Simulation summary

| Crystal | System | Functional | Remark | Result |
|---|---|---|---|---|
| the reactant complex of the gas-phase protolysis Sn(CH3O)Cl3 + CH3OH → Sn(CH3O)2Cl2 + HCl | singlet | ωB97X-D3(BJ) | - | entropy at 298 K and 1 bar relative to the separated reactants -163.0 J/(mol K); total Hirshfeld charge on the first reactant's atoms -0.20 e |
| surface-fluorinated bixbyite Y2O3(111) (F coverage: 3.1 atoms/nm²) | reaction YH* + 2 F* → Y vacancy + YHF2(g) at a top Y atom (originally bonded to 3 O and 3 F), simulation cell with a 1.94 nm² cross-section parallel to the surface | rev-vdW-DF2//r2SCAN+rVV10 | not checked against measurements | desorption energy of the etch product 7.85 eV |
| HF attack on an AlCl2(H2O)-AsH2 cluster representing AlAs with Al–As bond rupture in aqueous medium | 1 M etchant, +3 explicit H2O, direct reaction, no adduct formed | r2SCAN-D4/SMD//B3LYP-D4 | this method missed its lab check; includes the metal's uptake of water; the metal may hold too few waters | Gibbs energy of the reactant complex relative to the separated reactants (25 °C) -6.0 kJ/mol; Gibbs energy of the first transition state relative to the separated reactants (H transfer, 25 °C) 10.3 kJ/mol; Gibbs energy of the intermediate relative to the separated reactants (with the bond whole and no new group other than water on the metal, 25 °C) -65.5 kJ/mol; Gibbs energy of the second transition state relative to the separated reactants (Al-F forms, Al-As breaks and 2 H transfers, 25 °C) 0.9 kJ/mol; Gibbs energy of the product complex relative to the separated reactants (25 °C) -114.4 kJ/mol |
| polar orthorhombic (Pca21) ZrO2 with La on 6.25% of the cation sites, Sc on 6.25% of the cation sites and compensating vacancies on 3.12% of the O sites | stress-free, one quasi-random Zr28La2Sc2O62 cell | r2SCAN+rVV10 | a more distorted form of the stress-free polar phase is lower | density 5.880 g/cm³; effective polar phonon frequency 289 cm-1 |